Simulation summary

PBEsol predicts that tetragonal CaMg₃La₂ intermetallic in P4/mmm, #123 has a lowest optical phonon at the zone centre (negative if imaginary) of 71.55 cm⁻¹, a resistivity from phonons at 300 K (in the basal plane) of 67.63 μΩ cm, a resistivity from phonons at 300 K (along c) of 55.78 μΩ cm, an electron-phonon coupling constant λ of 0.420 and an electrons' mean free path at 300 K of 4.046 nm.

optB88-vdW predicts that hexagonal NbIrGe (niobium iridium germanide) in P6̄m2, #187 has a lowest optical phonon at the zone centre (negative if imaginary) of 99.37 cm⁻¹.

PET-OMat-S (machine-learned potential) predicts that tetragonal CsMg₄P₃ (cesium magnesium phosphide) in P4/mmm, #123 has a lowest optical phonon at the zone centre (negative if imaginary) of 34.56 cm⁻¹, a mean lattice thermal conductivity at 300 K of 3.029 W/(m K), a lattice thermal conductivity across the c axis at 300 K of 4.196 W/(m K), a lattice thermal conductivity along the c axis at 300 K of 0.695 W/(m K) and a mean lattice thermal conductivity at 300 K with a single isotope of each element of 3.075 W/(m K).

HSE06 predicts that monoclinic CuCdAlS₃ (copper cadmium aluminum sulfide) in Cm, #8 has a lowest optical phonon at the zone centre (negative if imaginary) of 61.85 cm⁻¹.

PET-OMat-S (machine-learned potential) gives tetragonal ZrNi₂Si₂ (zirconium nickel silicide) in I4/mmm, #139 a lowest optical phonon at the zone centre (negative if imaginary) of 162.5 cm⁻¹.

PBEsol gives rhombohedral RbCO₃ in R3̄c, #167 a lowest optical phonon at the zone centre (negative if imaginary) of 39.81 cm⁻¹.

rVV10 gives BeMgSn2Sb4 in I-42m a lowest optical phonon at the zone centre (negative if imaginary) of 47.87 cm⁻¹.

HISS predicts that monoclinic ordered Sc₀.₅Al₀.₅N in Cm, #8 (on the lattice of ScGaN2) has a lowest optical phonon at the zone centre (negative if imaginary) of 166.0 cm⁻¹.

MACE-MPA-0+D3(BJ) (machine-learned potential) gives monoclinic AlGa₃NAs₃ in Pm, #6 (+1% biaxial strain in the (001) plane, other dimensions held) a lowest optical phonon at the zone centre (negative if imaginary) of 66.30 cm⁻¹.

PBEsol gives orthorhombic Pd₅Zn intermetallic in Cmmm, #65 a lowest optical phonon at the zone centre (negative if imaginary) of 124.6 cm⁻¹.

r²SCAN predicts that cubic ordered Ba₀.₅Sr₀.₅GeO₃ in Fm3̄m, #225 has a lowest optical phonon at the zone centre (negative if imaginary) of 119.4 cm⁻¹.

MEAM (force field) predicts that L12 Co₃Ti in Pm3̄m, #221 (-0.75% biaxial strain in the (001) plane) has a lowest optical phonon at the zone centre (negative if imaginary) of 172.7 cm⁻¹.

PBEsol predicts that Al6Si5 in R-3c (-0.8% biaxial strain in the (0001) plane) has a lowest optical phonon at the zone centre (negative if imaginary) of 57.70 cm⁻¹.

HSE06 gives orthorhombic NiGe in Pnma (+2% uniaxial strain along [001]) a lowest optical phonon at the zone centre (negative if imaginary) of 107.2 cm⁻¹.

r²SCAN predicts that rhombohedral Be₂FrBO₃F₂ in R32, #155 (-1% biaxial strain in the (0001) plane) has a lowest optical phonon at the zone centre (negative if imaginary) of 60.10 cm⁻¹, a mean electronic relative permittivity of 2.309, a long-wavelength refractive index (mean over directions) of 1.520 and a birefringence (extraordinary less ordinary index) of -0.055.

r²SCAN gives tetragonal ordered In₀.₇₅Al₀.₂₅Sb in I4̄2m, #121 a lowest optical phonon at the zone centre (negative if imaginary) of 45.82 cm⁻¹, a mean lattice thermal conductivity at 300 K of 12.63 W/(m K), a lattice thermal conductivity across the c axis at 300 K of 12.89 W/(m K), a lattice thermal conductivity along the c axis at 300 K of 12.13 W/(m K) and a mean lattice thermal conductivity at 300 K with a single isotope of each element of 12.70 W/(m K).

PET-OMat-S (machine-learned potential) gives monoclinic ordered Ba₁.₅Sr₀.₅Ag₂Se₃ in Cm, #8 (-0.5% biaxial strain in the (100) plane) a lowest optical phonon at the zone centre (negative if imaginary) of 35.00 cm⁻¹.

PBEsol gives rhombohedral Cd₇Se₃Te₄ in R3m, #160 a lowest optical phonon at the zone centre (negative if imaginary) of 16.81 cm⁻¹.

PET-OMat-S (machine-learned potential) predicts that tetragonal ordered Mg₀.₅Zn₀.₅PbAs₂ in I4̄, #82 (-1.2% uniaxial strain along [100]) has a lowest optical phonon at the zone centre (negative if imaginary) of 44.70 cm⁻¹.

CHGNet 0.3.0+D3(BJ) (machine-learned potential) predicts that Cd2SnO4 in Pbam (+1.2% shear strain between [001] and [010]) has a lowest optical phonon at the zone centre (negative if imaginary) of 58.31 cm⁻¹.

r²SCAN gives rhombohedral AuBa₂O₂Cl in R3̄m, #166 (+2% biaxial strain in the (11-20) plane, other dimensions held) a lowest optical phonon at the zone centre (negative if imaginary) of 39.22 cm⁻¹, a mean electronic relative permittivity of 3.397 and a long-wavelength refractive index (mean over directions) of 1.843.

rigid-ion Morse (force field) gives tetragonal ordered Sn₀.₇₅Si₀.₂₅O₂ in P4̄m2, #115 (at 2.5 GPa) a lowest optical phonon at the zone centre (negative if imaginary) of -202.7 cm⁻¹.

PBEsol gives tetragonal CdBa₂Te₂F₂ in P4̄m2, #115 (on the lattice of Ba2ZnTe2F2) a lowest optical phonon at the zone centre (negative if imaginary) of 50.76 cm⁻¹.

r²SCAN predicts that tetragonal MgTi₂Sn intermetallic in P4/mmm, #123 has a lowest optical phonon at the zone centre (negative if imaginary) of 169.8 cm⁻¹.

r²SCAN gives chalcopyrite AISe (+1% biaxial strain in the (110) plane) a lowest optical phonon at the zone centre (negative if imaginary) of 25.85 cm⁻¹.

r2SCAN+D3(BJ) gives rhombohedral BiAlO3 in R3c (+6.75% shear strain between [1-100] and [11-20]) a lowest optical phonon at the zone centre (negative if imaginary) of 73.25 cm⁻¹, a mean electronic relative permittivity of 5.523 and a long-wavelength refractive index (mean over directions) of 2.350.

PET-OMat-S (machine-learned potential) predicts that Pt2Cd3 in P-3m1 has a lowest optical phonon at the zone centre (negative if imaginary) of 60.29 cm⁻¹.

r2SCAN+D3(BJ) gives tetragonal BaNaSF in P4/nmm, #129 a lowest optical phonon at the zone centre (negative if imaginary) of 77.13 cm⁻¹, a mean electronic relative permittivity of 3.459, a long-wavelength refractive index (mean over directions) of 1.860 and a birefringence (extraordinary less ordinary index) of -0.065.

LDA predicts that 1T-titanium disulphide in P3̄m1, #164 (+2% uniaxial strain along [11-20]) has a lowest optical phonon at the zone centre (negative if imaginary) of 184.7 cm⁻¹.

HISS gives TaNi5 in P-62m a lowest optical phonon at the zone centre (negative if imaginary) of 127.8 cm⁻¹.

MACE-MPA-0 (machine-learned potential) gives orthorhombic ordered Sn₀.₃₇₅Si₀.₁₂₅Ge₀.₅ in Amm2, #38 a lowest optical phonon at the zone centre (negative if imaginary) of 43.73 cm⁻¹.

PET-OMAD-S (machine-learned potential) predicts that monoclinic Ba₆SSe₃Te₂ in C2/m, #12 has a lowest optical phonon at the zone centre (negative if imaginary) of 37.33 cm⁻¹, a mean lattice thermal conductivity at 300 K of 2.155 W/(m K) and a mean lattice thermal conductivity at 300 K with a single isotope of each element of 2.166 W/(m K).